First-principles data

Compound  Space group  Method  As-site bond length averaged over the 4 nearest neighbours [Å]
monoclinic Ga$_3$As$_2$N  #9  DFT-PBEsol  2.437
TaAsO  P21/c  DFT-PBEsol  2.687